DFT results

hexagonal tungsten carbide (space group P-6m2) by r2SCAN meta-GGA (remark: not checked against measurements) -> square of the intraband plasma energy along the a axis 9.93 eV², c-axis Drude plasma energy squared 9.53 eV²